Calculated properties

When an O vacancy near the o-Hf0.5Zr0.5O2(100)/a-SiO2 interface (within a-SiO2, 4.4 Å beyond interface 1, first shell of 2 Si) is calculated with r2SCAN (remark: one site in one model; a metastable level in HSE06; the same calculation in HSE06 missed its lab check), the Fermi energy, from the orthorhombic Hf0.5Zr0.5O2 VBM, at which charge states +1 and 0 are equally stable is 3.43 eV.